Computed values

When trigonal NbWSe₂Te₂ [P3m1] is calculated with optB88-vdW, the DOS within ~0.4 eV of EF is 0.456 states/eV per atom.
We ran DFT (PBE) on zinc substituting for nickel (Zn_Ni) (site 3 of 3) in monoclinic PdNi₃Si₄ [Pm] (8.33% Zn doping) and found that its DOS within ~0.4 eV of EF is 0.308 states/eV per atom.
We ran DFT (PBE) on a neutral copper interstitial (Cuᵢ) in rhombohedral lithium chloride [R3̄m] (biaxially strained by +1% in the (111) plane, cell of 32 atoms) and found that its total spin moment ms of the cell is 1 μB and its maximum local spin moment is 0.623 μB.
When aluminum substituting for zinc (Al_Zn) in cubic zinc oxide [F4̄3m] (1 in every 16 substituted) is calculated with MACE-MPA-0+D3(BJ) (machine-learned potential), the substitutional energy is -3.24 eV.
When Lu2AlGaO6 [R3] is calculated with DFT (r2SCAN), the effective mass of electrons is 0.41 m_e.
When a neutral sulfur-on-tin antisite defect (S_Sn) (site 2 of 4) in trigonal ordered SnS₁.₅Se₀.₅ [P3m1] (periodic cell with 36 atoms) is calculated with PBE0@PBE, the calculated largest spacing between adjacent energy levels near the Fermi level is 2.090 eV and the calculated energy gap between occupied and unoccupied states is 2.090 eV.
We ran DFT-LDA on the neutral germanium vacancy (V_Ge) (site 4 of 4) in orthorhombic ordered Si₀.₅Ge₀.₅ [Pmm2] (periodic cell with 24 atoms) and found that its average outward displacement of the defect's nearest neighbors is -0.351 Å and its maximum host-atom displacement is 0.452 Å.
We ran HSE06@PBE on a monoclinic barium tellurite(001) slab [P2₁/m] (6.8 Å thick film) and found that its ionization potential (IP) is 6.19 eV.
We ran rev-vdW-DF2 on a nanosheet of monoclinic TaWS₄ [Cm] (1 monolayer) and found that its electron work function is 5.92 eV.
We ran DFT (PBEsol) on a neutral Ca vacancy (next to 12 Al and 4 Cu) in Ca2CuAl7 [P4mm] (40-atom cell) and found that its average outward displacement of the defect's nearest neighbors is -0.024 Å and its maximum host-atom displacement is 0.137 Å.
When the neutral niobium vacancy (V_Nb) in a sheet of niobium disulfide (periodic cell with 36 atoms) is calculated with DFT (r2SCAN), the DOS within ~0.4 eV of EF is 0.562 states/eV per atom.
When lead substituting for sodium (Pb_Na) in sulfohalite (Na₆S₂O₈FCl) (1 in every 12 substituted) is calculated with PBE+D3(BJ) (remark: doubtful), the total spin moment ms of the cell is 0.999 μB and the maximum local spin moment is 0.466 μB.
When monoclinic Na₄TlCl₄Br [C2/m] is calculated with DFT-LDA, the calculated E_gap is 3.29 eV.
When a (10-10) film of AuCuSn2 (about 7 Å thick, with In for the outermost Sn) is calculated with DFT (PBEsol), the mean nearest-neighbour distance is 2.626 Å, the out-of-plane distance between the outermost atoms is 5.489 Å and the dNN between a substituted site and the rest of the film is 2.621 Å.
When orthorhombic TiVO₄ [Pmc2₁] is calculated with LAK, the DOS within ~0.4 eV of EF is 0.116 states/eV per atom, the spin polarization near the Fermi level is 98.86 % and the maximum local spin moment is 1.054 μB.
We ran DFT (r2SCAN) on a hexagonal BaPtSb(112̄0) slab [P6̄m2] (4.6 Å thick film) (remark: doubtful: it includes the strain energy of another functional's geometry) and found that its E_surf is 0.63 J/m².